Calculated properties

Task: estimate the transition-state theory on optB88-vdW//r2SCAN+rVV10 result for HfCl4 adsorbed on a full inhibitor layer of butylsilane (bound by SiH3(nBu) → SiC4H10* + H2; 6.3 per nm²) on pristine Ru(0001) (A = 1.57 nm² per cell) (remark: not checked against measurements; the reference layer relaxed to a lower form; with estimated vibrations).
Answer: decadic logarithm of the molecular desorption rate constant in s⁻¹ at 150 °C 12.2

Task: estimate the transition-state theory on r2SCAN+rVV10 result for Mo(CO)6 adsorbed on a full inhibitor layer of pivalic acid (bound by tBuCOOH → C5H9O2* + ½ H2; 3.9 per nm²) on clean TiN(100) (A = 1.78 nm² per cell) (remark: not checked against measurements; its electronic state is in doubt; the reference layer relaxed to a lower form; with estimated vibrations).
Answer: decadic logarithm of the molecular desorption rate constant in s⁻¹ at 150 °C 12.7

Task: estimate the transition-state theory on optB88-vdW//r2SCAN+rVV10 result for HfCl4 adsorbed on a full inhibitor layer of butanoic acid (bound by nPrCOOH + OH* → C4H7O2* + H2O; 5.0 per nm²) on amorphous HfO₂ with 6.7×10¹⁴ OH/cm² (A = 1.19 nm² per cell) (remark: not checked against measurements; one patch of a glass that a learned potential made; with estimated vibrations).
Answer: decadic logarithm of the molecular desorption rate constant in s⁻¹ at 150 °C 10.3, decadic logarithm of the molecular desorption rate constant in s⁻¹ at 250 °C 11.5 and decadic logarithm of the molecular desorption rate constant in s⁻¹ at 350 °C 12.3

Task: estimate the transition-state theory on r2SCAN+rVV10 result for H2 adsorbed on methylated amorphous SiO2 (a model of SiOCH), with 2.8 Si-CH3 and 1.4 OH per nm², carrying the product of O-H* + Mo(cht)(CO)3 → O-Mo(CO)3(cht·H)* (1.45 nm² cell) (remark: not checked against measurements; one patch of a glass that a learned potential made; the precursor's own reaction is doubtful; the slab may have a lower form).
Answer: decadic logarithm of the molecular desorption rate constant in s⁻¹ at 350 °C 13.1 and decadic logarithm of the molecular desorption rate constant in s⁻¹ at 450 °C 13.0

Q: What does transition-state theory on optB88-vdW//r2SCAN+rVV10 give for bis(2,4-dimethylpentadienyl)ruthenium adsorbed on a full inhibitor layer of butanethiol (bound by BuSH → C4H9S* + ½ H2; 6.1 per nm²), less one molecule per cell, on bare Cu(111) (1.48 nm² cell) (remark: not checked against measurements; with estimated vibrations)?
A: The decadic logarithm of the molecular desorption rate constant in s⁻¹ at 150 °C is 10.4 and the decadic logarithm of the molecular desorption rate constant in s⁻¹ at 250 °C is 12.1.

Q: What does transition-state theory on optB88-vdW//r2SCAN+rVV10 give for HfCl4 adsorbed on a full inhibitor layer of pinacolborane (bound by HBpin → BC6H12O2* + ½ H2; 2.7 per nm²) on pristine W(110) (A = 1.48 nm² per cell) (remark: not checked against measurements; it binds more strongly between the inhibitors; rates may be too high at low temperature; with estimated vibrations)?
A: The decadic logarithm of the molecular desorption rate constant in s⁻¹ at 150 °C is 10.9, the decadic logarithm of the molecular desorption rate constant in s⁻¹ at 250 °C is 12.0 and the decadic logarithm of the molecular desorption rate constant in s⁻¹ at 350 °C is 12.7.